DFT results

## AlCoIr2, (11-20) film, about 8 Å thick, with Cu for the outermost Al
PBEsol results
density of states N(E) averaged over approximately EF ± 0.2 eV: 1.152 states/eV per atom
electron spin polarization in an energy window around EF: -20.96 %
largest single-site spin moment (m_max): 1.555 Bohr magnetons